DFT results

Calculations on the (010) surface of WSi3C4 [Cm] (6.2 Å film) with r2SCAN yield an average nearest-neighbor distance of 1.841 Å, a film thickness (nucleus to nucleus) of 4.699 Å and a min. internuclear distance of 1.781 Å.

With r2SCAN, we obtain for the (001) surface of Pd2Te [I4/mmm] (8.2 Å film) an average nearest-neighbor distance of 2.599 Å, a film thickness (nucleus to nucleus) of 6.010 Å and a min. internuclear distance of 2.572 Å.

Calculations on a (010)-oriented surface of RuSr₃C₄ [C2/m] (5.6 Å thick layer) with r2SCAN yield an average nearest-neighbor distance of 1.880 Å, a film thickness (nucleus to nucleus) of 3.884 Å and a min. internuclear distance of 1.262 Å.

Calculations on a (11-20)-oriented surface of TiHf₃P₄ [P3m1] (7.2 Å thick layer) with r2SCAN yield an average nearest-neighbor distance of 2.463 Å, a film thickness (nucleus to nucleus) of 5.952 Å and a min. internuclear distance of 2.340 Å.

Calculations on a (010)-oriented slab of Cr₂B (ca. 7 Å thick, outermost chromium exchanged for molybdenum) with PBEsol yield an average nearest-neighbor distance of 2.071 Å, a height difference Δz between the highest and lowest atoms of 6.717 Å and a nearest-neighbour separation between a substitutional atom and the host film of 2.251 Å.

Calculations on the (110) surface of Ga2V2O7 [C2/m] (4.9 Å film) with r2SCAN yield an average nearest-neighbor distance of 1.803 Å, a film thickness (nucleus to nucleus) of 3.979 Å and a min. internuclear distance of 1.728 Å.

With r2SCAN, we obtain for a (100)-oriented surface of Sc₆CN₂ [C2/m] (6.9 Å thick layer) an average nearest-neighbor distance of 2.198 Å, a film thickness (nucleus to nucleus) of 4.638 Å and a min. internuclear distance of 2.161 Å.

Calculations on a (110)-oriented surface of Co₂Mn₅ [C2/c] (7.9 Å thick layer) with PBEsol (remark: doubtful) yield an average nearest-neighbor distance of 2.348 Å, a film thickness (nucleus to nucleus) of 7.487 Å and a min. internuclear distance of 2.317 Å.